Computed values

AuCu2Sn3 (space group P-3m1) | PW91 | energy of formation -0.09 eV per atom